| Formula | Theory | Remark | Result |
|---|---|---|---|
| Ti (0001) (P6$_3$/mmc) with a HfMo$_2$ (111) (Fd$\bar{3}$m) overlayer | r2SCAN+rVV10 | - | work of separation 5.93 J/m²; shortest distance across 2.77 Å; contact potential 0.297 eV |
| GaPO$_4$ (0001) (P3$_1$21) with a CdTe (111)A (F$\bar{4}$3m) overlayer, coincidence cell 2 | r2SCAN+rVV10 | - | shortest distance across 2.16 Å |
| SrGd$_2$O$_4$ (100) (Pnma) deposited on MoSe$_2$ (0001) (P6$_3$/mmc) | r2SCAN+rVV10 with HSE06 band edges | 4f levels left out | valence offset (film less substrate) 0.127 eV; conduction offset (film less substrate) 3.81 eV |
| BiOI (001) (P4/nmm) deposited on BN (100) (F$\bar{4}$3m) | r2SCAN+rVV10 with HSE06 band edges | - | valence offset (film less substrate) -0.737 eV; conduction offset (film less substrate) -4.52 eV |
| Co$_2$AlSi$_2$ (0001) (P$\bar{3}$m1) with a CoSi$_2$ (111) (Fm$\bar{3}$m) overlayer | r2SCAN+rVV10 | - | work of separation 3.75 J/m²; shortest distance across 2.25 Å; contact potential 0.0122 eV |
| PbTiO$_3$ (100) (P4mm) with a SrO (100) (Fm$\bar{3}$m) overlayer | r2SCAN+rVV10 | - | work of separation 1.15 J/m²; shortest distance across 1.88 Å; interface dipole -2.13 eV |
| Ge (100) (Fd$\bar{3}$m) with a NdB$_3$O$_6$ (10$\bar{1}$) (C2/c) overlayer | r2SCAN+rVV10 | - | work of separation 0.559 J/m²; shortest distance across 2.07 Å; interface dipole -0.466 eV |
| AlGaAs$_2$ (001) (P$\bar{4}$m2) [zincblende (100)] deposited on TlCl (110) (Pm$\bar{3}$m), coincidence cell 3 | r2SCAN+rVV10 with HSE06 band edges | - | valence offset (film less substrate) 1.73 eV; conduction offset (film less substrate) 1.21 eV |